Computed values

BaTeSe (space group Imm2), (100) surface, 8.7 Å film by MS-B86bl (remark: doubtful) → vacuum work function 4.3 eV
Ba2Ca2SbBiS (space group I4mm), (100) surface, thickness t = 7.8 Å by mBEEF (remark: doubtful: it includes the strain energy of another functional's geometry) → surface energy per unit area 0.7 J/m^2
YRh2NiSi2 (space group Imma), neutral Y vacancy, 36-atom cell by hybrid DFT (HSE06) → D(E) averaged from about 0.4 eV below to about 0.4 eV above EF 0.261 states/eV per atom
ZrFeSb (space group P63mc), (11-20) surface, 10.8 Å film by HISS → D(E) averaged from about 0.2 eV below to about 0.2 eV above EF 0.380 states/eV per atom, spin polarization near EF -15.11 %, maximum local spin moment 3.009 Bohr magnetons
Pd4AuAl (space group C2/m) by DFT-PBEsol → D(E) averaged from about 0.4 eV below to about 0.4 eV above EF 0.584 states/eV per atom
HfSnS2Te2 (space group P-3m1), I replacing S, site fraction 1/8 by r²SCAN+D3(BJ) → substitutional energy 0.5 eV
CrP2, (100) film, about 7 Å thick by DFT-PBEsol → vacuum work function 4.7 eV
CaYPt2 (space group P4/mmm), neutral Ca antisite on the Y site, simulation box of 32 atoms by hybrid DFT (HSE06) → D(E) averaged from about 0.4 eV below to about 0.4 eV above EF 0.351 states/eV per atom
Na2Al2SSe3 (space group C2), Sb substituting for S, 1 in 6 by DFT (LDA) → total magnetic moment per cell 1 Bohr magnetons, maximum local spin moment 0.646 Bohr magnetons
PtTe (space group R-3m), Zn substituting for Pt, 1 in 14 by hybrid DFT (HSE06) (remark: doubtful: it includes the strain energy of another functional's geometry) → substitutional energy 1.1 eV
YHfNi (space group P4/nmm), (100) surface, thickness t = 13.3 Å by DFT-PBEsol → D(E) averaged from about 0.2 eV below to about 0.2 eV above EF 1.074 states/eV per atom
NiRhF6 (space group P312) by hybrid DFT (HSE06) → theoretical electronic gap between occupied and empty levels 1.858 eV, maximum local spin moment 1.802 Bohr magnetons
Y2IrNi3Ga4 (space group P-4m2), neutral Ga vacancy defect (site 1 of 3), simulation box of 30 atoms by hybrid DFT (HSE06) → D(E) averaged from about 0.4 eV below to about 0.4 eV above EF 0.416 states/eV per atom
CaCoSb2 (space group P4/nmm), (100) surface, thickness t = 8.5 Å by DFT (r2SCAN) → vacuum work function 4.0 eV
ordered K1.75Na0.25O (space group Imm2) by MACE-MPA-0 (machine-learned potential) → isotropic shear modulus μ (Hill approximation) 9.47 GPa, Hill-averaged Young's modulus 24.81 GPa, highest zone-center phonon frequency of the computed cell 298.9 cm-1, K2O–Na2O mixing energy (P42/mnm endmembers as reference) 8.081 meV/atom, Poisson's ratio from the Hill-averaged bulk and shear moduli 0.309, polycrystalline P-wave velocity 4.181 km s⁻¹
rhombohedral elemental bismuth (space group R-3m), As on a lattice site, site fraction 1/32 by r²SCAN+SOC (remark: doubtful) → D(E) averaged from about 0.4 eV below to about 0.4 eV above EF 0.163 states/eV per atom
TiMo2TaSe8 (space group Pmm2), Sb replacing Mo (site 2 of 2), site fraction 1/8 by hybrid DFT (HSE06) (remark: doubtful: it includes the strain energy of another functional's geometry) → substitutional energy 2.7 eV
Ti2As (space group P31m), Nb replacing Ti (12-fold site), site fraction 1/18 by DFT (r2SCAN) → D(E) averaged from about 0.4 eV below to about 0.4 eV above EF 0.887 states/eV per atom
Rb2VCl4Br2 (space group I4/mmm), (101) surface, 11.5 Å film by r²SCAN+D3(BJ)-ATM → surface energy per unit area 0.1 J/m^2
L21 MnCu2Al, (110) surface, thickness t = 4.1 Å by DFT (r2SCAN) → theoretical energy gap 0.0 eV; vs experimental value: bulk MnCu2Al (Heusler, Fm-3m): band gap 0 eV (metallic, no gap)
CrRh2Ni5 (space group Pbam), neutral Ni vacancy defect (site 3 of 3), simulation box of 32 atoms by DFT (r2SCAN) → mean outward relaxation of the nearest neighbours around the defect -0.029 Å, largest atomic shift in the host crystal 0.115 Å
rhombohedral KNbO3 (space group R3m), Ca substituting for Nb, 1 in 7 by DFT (r2SCAN) → a 5.785 Å, unit-cell edge length c 7.146 Å, average distance from the impurity site to the 6 nearest atoms 2.267 Å, ΔV/V (per-atom volumes) 6.125 %
CsAuO (space group I4/mmm) by DFT-PBEsol → bulk modulus 26 GPa
Sc3C (space group R-3m), (11-20) surface, 6.5 Å film by HISS → theoretical energy gap 0.0 eV